Computed values

At the r2SCAN+rVV10 level, Bi incorporated on the Se sublattice in PtTaSe₂Te₂ (space group P-3m1) (1 in 8) shows a density of states N(E) averaged over approximately EF ± 0.4 eV of 0.393 states/eV per atom. According to r2SCAN, Cd incorporated on the Ni sublattice in β1-Ni₃Si (1 in 24) has a density of states N(E) averaged over approximately EF ± 0.4 eV of 0.490 states/eV per atom.